{"compound": "reaction HI* → H* + I* on Mo(110) precovered with 1.7 PhEt per nm²", "system": "1.75 nm² cell, PhEt: ethylbenzene", "method": "optB88-vdW//rev-vdW-DF2", "remark": "not checked against measurements; the search may have missed a lower arrangement of the layer", "ΔE_rxn (species adsorbed separately) [eV]": -2.52}
{"compound": "the reaction N2H4* → NH2NH* + H* on Ru(0001) precovered with 2.9 PF3 per nm²", "system": "1.02 nm² cell", "method": "RPBE//rev-vdW-DF2", "remark": "not checked against measurements", "ΔE_rxn (species adsorbed separately) [eV]": -0.46}
{"compound": "reaction Ni(CO)* → Ni* + CO* on Si-terminated NiSi2(111) precovered with 10.4 Si per nm²", "system": "slab cell with a surface area of 1.15 nm²", "method": "RPBE//rev-vdW-DF2", "remark": "this method puts whole depositions too far uphill", "ΔE_rxn (species adsorbed separately) [eV]": 1.10}
{"compound": "hydroxylated monoclinic ZrO2(-111), with 4.5 bridging OH per nm²", "system": "reaction O-H* + AlMe2(OiPr) → O-AlMe(OiPr)* + CH4 (first ligand exchange), 1.33 nm² cell", "method": "HSE06-D3(BJ)//r2SCAN+rVV10", "remark": "not checked against measurements", "net energy change from isolated reactants to isolated products [eV]": -4.24, "final-state energy with the by-product desorbed, referenced to the isolated reactants (best site found) [eV]": -4.32, "energy change on going from infinitely separated reactants to surface-bound products, before any desorb [eV]": -4.39, "desorption energy of the gaseous byproduct [eV]": 0.15}
{"compound": "the reaction HCOOH* → HCO* + OH* on Ir(111) precovered with 2.9 PF3 per nm²", "system": "1.03 nm² cell", "method": "rev-vdW-DF2", "remark": "not checked against measurements", "ΔE_rxn (species adsorbed separately) [eV]": 0.15}
{"compound": "TaBr* → Ta* + Br* on Si-terminated TaSi2(10-12) with 15.7 Si/nm² preadsorbed", "system": "slab cell with a surface area of 1.53 nm²", "method": "r2SCAN+rVV10//rev-vdW-DF2", "remark": "this method puts whole depositions too far uphill; the surface itself rearranges; the layer rearranges into a lower form than its reference; an adsorbed state may be short-lived; the layer has a lower arrangement that the search missed; the layer is metastable", "ΔE_rxn (species adsorbed separately) [eV]": 0.90}
{"compound": "reaction Al(acac)(CH3)* → Al(acac)* + CH3* on Al-terminated Ni2Al3(10-11)", "system": "acac: acetylacetonate", "method": "rev-vdW-DF2", "remark": "this method puts whole depositions too far uphill", "ΔE_rxn (species adsorbed separately) [eV]": 0.38}
{"compound": "surface dissociation step CH2C(O)CHC(CH)O* + * → CH2CCHC(CH)O* + O* on Al/Ru-terminated RuAl(110)", "method": "optB88-vdW//rev-vdW-DF2", "remark": "not checked against measurements", "ΔE_rxn (species adsorbed separately) [eV]": -0.42}